We ran AM05 on the (11-20) surface of Cr2CO (space group P-6m2) (4.1 Å film) (remark: doubtful) and found that its density of states within about 0.2 eV of the Fermi energy is 0.978 states/eV per atom.